Calculated properties

crystal, case, functional, remark, result
V_O with added H near the a-Al2O3/a-In3GaZn2O8 interface, 0.6 Å into the amorphous In3GaZn2O8 from interface 2, HSE, one site in one model; the glass itself may hold the carrier; the passivant doesn't stay bonded at the defect; this method missed its lab check, defect level (+3/+1) above EV of a-In3GaZn2O8 2.16 eV
interstitial O near the interface of amorphous HfO2 on amorphous In3GaZn2O8, "1.8 Å into the amorphous In3GaZn2O8 from interface 1, bonded to 1 Hf + 1 In + 1 O at charge +2, bonded to 2 Hf + 1 Zn at charge -2", TASK, one site in one model; a metastable level in HSE06; the glass itself may hold the carrier; its depth differs with its charge; the same calculation in HSE06 missed its lab check, defect level (0/-1) above EV of a-In3GaZn2O8 0.55 eV; defect level (-1/-2) above EV of a-In3GaZn2O8 0.36 eV